First-principles data

HSE06 with spin–orbit coupling gives AlAs/AlAs0.875Sb0.125 on AlAs(001) a conduction-band edge of the second layer above that of the first layer of -0.0481 eV, a valence-band edge of the first layer above that of the second layer of -0.298 eV, a calculated band gap of the first layer of 1.99 eV and a calculated band gap of the second layer of 1.65 eV.
r2SCAN+rVV10 predicts that BaMoO3 (100) [Pm-3m] grown on PbTiO3 (100) [P4mm] has a shortest interatomic distance across the interface of 1.98 angstrom and an interfacial dipole energy of -2.50 eV.
r2SCAN+rVV10 with HSE06 band edges predicts that Fm-3m PbSe(110) on P42/mnm SnO2(110), fit 3 has a valence-band edge of the film above that of the substrate of 3.23 eV and a conduction-band edge of the film above that of the substrate of 0.692 eV.
r2SCAN+rVV10 with HSE06 band edges predicts that ZnO (10-10) [P6_3mc] with a HfZrO4 (101) [P-1] [baddeleyite (-101)] overlayer has a valence-band edge of the film above that of the substrate of -0.214 eV and a conduction-band edge of the film above that of the substrate of 2.63 eV.
r2SCAN+rVV10 gives Nd2O3 (0001) [P-3m1] grown on GaAs (111)B [F-43m] a work of separation W_sep of 1.10 J/m^2, a shortest interatomic distance across the interface of 1.81 angstrom and an interfacial dipole energy of -0.948 eV.
DD-RSH-CAM with spin-orbit coupling predicts that Mg3ZnTe4 (space group P-43m, no. 215) has a calculated VBM–CBM gap of 3.14 eV.
r2SCAN+rVV10 predicts that NbN (100) [Fm-3m] grown on NaScO2 (10-14) [R-3m] has a shortest interatomic distance across the interface of 2.12 angstrom and an interfacial dipole energy of 1.48 eV.
r2SCAN+rVV10 gives Ta2GaC (0001) [P6_3/mmc] grown on BN (0001) [P6_3/mmc] a shortest interatomic distance across the interface of 2.22 angstrom and an interfacial dipole energy of 1.60 eV.